* hydroxylated α-cristobalite SiO2(101) (single silanols, 4.9 OH/nm²), C atom (in C6H17HfN2; bonded to 3 H and C; one of 2 alike) of the adsorbed product of the step O-Hf(NEtMe)3* + H2 → O-HfH(NEtMe)2* + HNEtMe (earlier: Hf(NEtMe)4 binds at O-H and loses NEtMe as HNEtMe), adsorbed at an areal density of 0.61/nm²: PBEsol ΔSCF on r2SCAN+rVV10 geometries (remark: not checked against measurements; the product may have lower forms) C 1s XPS chemical shift with respect to C bonded to 3 H and one C in gaseous tetrakis(ethylmethylamido)hafnium -0.37 eV
* clean Cu(111) surface, reaction [C2H5O]* + Hf(NEtMe)4 → NEtMe* + [C2H5O]Hf(NEtMe)3 (Hf(NEtMe)4 = tetrakis(ethylmethylamido)hafnium) at a full inhibitor layer of ethanol (bound by EtOH → C2H5O* + ½ H2; 4.7 per nm²), less one molecule per cell,, supercell area of 1.48 nm²: r2SCAN+rVV10 Bader atomic charge of the Cu atom taking part in the reaction, at the transition state 0.24 e, Bader atomic charge of the O atom taking part in the reaction, at the transition state -1.25 e, Bader atomic charge of the Hf atom taking part in the reaction, at the transition state 2.47 e, Bader atomic charge of the N atom taking part in the reaction, at the transition state -1.09 e
* amorphous indium gallium oxide with an atomic In:Ga ratio of 3:1, O atom (neighbours Ga at 1.86 Å (which has 4 O), In at 2.09 Å (6 O), In at 2.15 Å (6 O); 3.41 Å from the defect) at an O vacancy (charge +2; the missing O was bonded to 3 In and 1 Ga; nearest metals In at 2.4 Å, In at 2.4 Å, In at 2.7 Å, Ga at 3.0 Å and Ga at 3.5 Å), smeared by 1 eV, energy axis anchored to the peak position measured for ZnO: r2SCAN with a full core hole (remark: such values missed their lab check; a learned potential made the glass; includes a lasting rearrangement of the glass) rising-edge energy at 0.25 Mb in the O K-edge absorption spectrum 531.91 eV, spectral centroid Ec of the oxygen K-edge absorption in the range 528 to 548 eV 538.35 eV, oxygen K-edge absorption peak energy (1st of 2 peaks) 534.3 eV, photon energy of O K-edge absorption peak 2 of 2 537.7 eV
* ZrPtSi [Pnma], r2SCAN-relaxed structure, b < a < c: LAK vF (Fermi-surface average) 3.52 ×10⁵ m/s
* isolated AlN(0001) slab of 10 cation planes built from the P6_3mc wurtzite phase, 2×2 supercell, 3 OH⁻ adsorbed on the positive surface and as many H⁺ on the negative surface per 33 Å² cell: one-shot HSE06 on r2SCAN+rVV10 orbitals and geometries (remark: not checked against measurements; sensitive to the arrangement of H; the k-mesh can miss a band edge) χ (bulk CBM, P⁺ surface) 1.40 eV, electron affinity E_vac − EC (bulk EC, surface with negative bound polarization charge) -1.34 eV
* SiH2 adsorbate on a Si/Ti-terminated (131) slab of C54-type TiSi2 (bulk axes a < b < c): r2SCAN+rVV10//rev-vdW-DF2 (remark: the same calculation in rev-vdW-DF2 missed its lab check) E_f (vs. SiH4(g), H2(g)) -1.40 eV
* the reaction C2* → 2 C* on Si-terminated ZrSi2(021) (axes c < a < b): rev-vdW-DF2 (remark: this method missed its lab check; a much lower path may exist) activation barrier relative to the adsorbed reactant 2.14 eV
* amorphous Ga2O3, Ga atom (bonded to 5 O at 1.84 to 2.11 Å), defect-free, quenched sample 3: r2SCAN with semicore states (remark: such values missed their lab check; a learned potential made the glass) ⁷¹Ga QCC (C_Q) -14.5 MHz
* elementary step CH3CCHCCH2* + * → CH2CCHCCH2* + H* on θ-CuAl2(001) with Al termination: optB88-vdW//rev-vdW-DF2 (remark: the same calculation in rev-vdW-DF2 missed its lab check) activation barrier relative to the adsorbed reactant 1.03 eV
* amorphous Y2O3 with one added Cu atom, charge state q = +2, electron chemical potential at midgap, average over the cells' most stable sites: DD-PBE0 on r2SCAN geometries (remark: not checked against measurements; a learned potential made the glass; the glass settled further in some cells) solution energy relative to an isolated Cu atom -2.78 eV
* isolated neutral Ti–Cs atom pair, lowest-energy electronic solution found, head-on encounter, energy as ECM: scalar-relativistic MP2 (remark: not checked against measurements) distance of closest approach at 3 eV 2.113 Å, distance of closest approach at 10 eV 1.778 Å, distance of closest approach at 30 eV 1.478 Å, distance of closest approach at 100 eV 1.154 Å, distance of closest approach at 300 eV 0.878 Å, distance of closest approach at 1000 eV 0.616 Å
* surface reaction CH3NH2_ads → CH3NH_ads + H_ads on single-crystal Ni(111): RPBE//rev-vdW-DF2 (remark: not checked against measurements) ΔE_rxn (species adsorbed separately) 0.25 eV